First-principles data

According to HSE06 hybrid DFT, Mg₃Zn₁₁O₁₄ (space group Cm) has a calculated band gap of 3.12 eV.
According to r2SCAN meta-GGA, InAsO3 (space group Pnma) has a formation energy of -1.51 eV/atom.
According to r2SCAN meta-GGA, a neutral Tb vacancy in Ca₃TbAu₂As₄ (space group R-3m) (terbium-rich environment) has a formation energy of 5.60 eV.
According to r2SCAN meta-GGA, the (021) surface of MoNiPd (space group Pmmn) (no spin) has a work function of 4.81 eV.